Calculated properties

Task: estimate the DFT-r2SCAN result for a-Al$_{0.7}$Ga$_{0.3}$O$_{1.09}$N$_{0.27}$ in contact with InAs (remark: a learned potential made the glass; this method failed its lab check).
Answer: gate insulator density ρ$_{ins}$ 3.765 g cm⁻³ and ε$_∞$ of the gate dielectric 3.297

Q: What does DFT-r2SCAN give for K$_4$NaCd$_3$F$_{12}$ (space group Im-3m)?
A: The site-averaged Cd spin moment (incl. induced contributions) is 0.13 μ_B.